DFT results

| formula | case | functional | remark | result |
|---|---|---|---|---|
| amorphous Ga-Zn-O with Ga:Zn = 1:5 | O atom (bonded to 4 Zn at 1.94 to 2.16 Å), melt-quench model no. 7, without defects | r2SCAN | such values missed their lab check; a learned potential made the glass | ¹⁷O quadrupolar coupling constant C_Q 2.55 MHz; η<sub>Q</sub> 0.49 |
| amorphous In-Ga-O with In:Ga = 1:1 | O atom (bonded to 2 In and 1 Ga; 3.40 Å from the defect) at an O vacancy (charge +2; the missing O was bonded to 1 In and 2 Ga; nearest metals Ga at 1.8 Å, In at 1.9 Å, Ga at 2.9 Å, Ga at 3.2 Å and In at 3.7 Å) | LAK on r2SCAN geometries | such values missed their lab check; a learned potential made the glass | ¹⁷O quadrupolar coupling constant C_Q 4.47 MHz |